DFT results

- (2×2)-O/Ru(0001) (0.25 ML, hcp hollow), surface Ru atom (bonded to 9 Ru, and to F of the adsorbate; 1.2 Å below the adsorbate-free surface's top heavy atom; one of 2 alike) beside intact adsorbed SF4, adsorbate coverage of 0.99 per nm²: PBEsol ΔSCF on r2SCAN+rVV10 geometries (remark: its lab check passed, but had no case like this; at best metastable, as a reacted form is lower; a bond of the surface opens) Ru 3d5/2 binding energy (referenced to the Fermi level, calibrated to one measured line) 279.63 eV, Ru 3d5/2 chemical shift referenced to the substrate's own Ru 3d5/2 line -0.37 eV